Simulation summary

Formula; Space group; Case; Functional; Remark; Mean electron effective mass [m_e]
WTe2; P-6m2; 2D form, 1L; HISS; -; 0.26
PbGe3Sn8S8Te2Se2; Cm; -; PBEsol; doubtful: the gap is so narrow that the bands may be inverted; 0.20
CsAgTeCl6; P312; -; r²SCAN; doubtful; 1.79
InAl3GaSb5; Cm; -; MGGAC; doubtful; 0.29
PdP2S6; C2; 2D form, 3 ML; r2SCAN+D3(BJ); -; 0.59
BiGaO3; R-3; -; r2SCAN+D3(BJ)-ATM; -; 0.95
Ga5AlP4As2; Cm; -; optB88-vdW; -; 0.12
CaTlBr3; P21/m; 2D form, 1L; r2SCAN+rVV10; -; 1.08
Sr2GeO4; I4/mmm; -; r²SCAN; -; 0.41
CsRbMn2Br6; P-6m2; -; PBEsol; not the ground state; 1.30
LuAlO3; Pm-3m; -; HISS; -; 0.44
LiVSe2; R3m; -; PBEsol; -; 0.91